Calculations on TiV3N2 (Imma) with mBEEF (remark: doubtful: it includes the strain energy of another functional's geometry) yield an energy relative to the composition-weighted average of Ti₂N and V₂N in their P42/mnm forms of 7.316 meV per atom.